C₃Mo₂Ti₂ (space group I4/mmm, tetragonal)
functional: MS-B86bl
remark: doubtful: it includes the strain energy of another functional's geometry
enthalpy of formation: -0.4 eV atom⁻¹

In2PSb (space group Cm)
functional: HSE06 hybrid DFT
computed band gap Eg: 0.5 eV

HSe₂Ta (space group R3m, rhombohedral), using the TaS₂H cell parameters
functional: HSE06+D3
lowest optical phonon frequency at Γ (imaginary shown as negative): 170.7 cm⁻¹

AgAlGeO4 (space group I-4)
functional: MACE-MPA-0 (machine-learned potential)
bulk elastic modulus: 60 GPa

SSb₄Se₄Te (space group P2/m, monoclinic), (001) plane strained biaxially by -1%
functional: rVV10
V/N: 28 Å³/atom

Ag₂BaMgO₈V₂ (space group P-3, trigonal)
functional: PET-OMAD-S (machine-learned potential)
V/N: 13 Å³/atom

Fe₅O₃Zr (space group P31m, trigonal)
functional: HSE06 hybrid DFT
enthalpy of formation: -1.1 eV atom⁻¹

CrFe₃Zr₂ (space group R-3m, rhombohedral)
functional: SevenNet-0 (machine-learned potential)
remark: not the ground state
Hill shear modulus: 44.92 GPa
modulus of elasticity (Hill average): 121.3 GPa
second-order elastic constant C11: 213.3 GPa
second-order elastic constant C12: 118.5 GPa
second-order elastic constant C13: 96.75 GPa
second-order elastic constant C33: 178.1 GPa

AgK₂NaO₂ (space group I4/mmm, tetragonal)
functional: GGA-PBEsol
V/N: 21 Å³/atom

B₃InN₄ (space group P-43m, cubic), +2% biaxial (111) strain at constant perpendicular cell length
functional: HSE06 hybrid DFT
computed band gap Eg: 4.5 eV

Al₃P₃S₃Tl₂ (space group Pm, monoclinic)
functional: r2SCAN meta-GGA
remark: doubtful
harmonic average of the effective mass of holes over crystal directions: 1.387 m0

InKO₂ (space group P6₃/mmc, hexagonal)
functional: HSE06 hybrid DFT
remark: without LO-TO splitting
ω_max(Γ): 522 cm⁻¹

Cu₄LaPt (space group F-43m, cubic)
functional: WC
enthalpy of formation: -0.3 eV atom⁻¹

Li2TlBiO4 (space group I-42m)
functional: HSE06 hybrid DFT
computed band gap Eg: 2.2 eV

AlCa₂LaN (space group P4/mmm, tetragonal)
functional: GGA-PBEsol
V/N: 24 Å³/atom

Fe₂Zn₃ (space group P-3m1, trigonal)
functional: GGA-PBEsol
enthalpy of formation: 0.2 eV atom⁻¹

BaSe₄Tl₂ (space group Cccm, orthorhombic)
functional: TM
V/N: 32 Å³/atom

HgSTe₃Zn₃ (space group R3m, rhombohedral)
functional: N12
lowest optical phonon frequency at Γ (imaginary shown as negative): 24.17 cm⁻¹

Al₃Ni₅ (space group Cmmm, orthorhombic), (010) plane strained biaxially by +3%
functional: GGA-PBEsol
lowest optical phonon frequency at Γ (imaginary shown as negative): 107.4 cm⁻¹

NbW₂ (space group Cmcm, orthorhombic), (100) plane strained biaxially by +2.4%
functional: rMS-RPBEl
computed band gap Eg: 0.0 eV

HSeTl (space group Pm, monoclinic)
functional: rev-vdW-DF2
V/N: 24 Å³/atom

C₃Hf₂Ti (space group I4/mmm, tetragonal)
functional: vdW-DF2
V/N: 12 Å³/atom

Al5PAsSb3 (space group Imm2)
functional: r2SCAN meta-GGA
conduction-band effective mass: 0.40 m0

GePb₃Te₈ (space group P422, tetragonal)
functional: PET-MAD-S 1.6 (machine-learned potential)
remark: doubtful: the cell and its end members may not have kept one structure
energy relative to the composition-weighted average of PbTe₂ and GeTe₂ in their I4/mcm forms: 9.532 meV/atom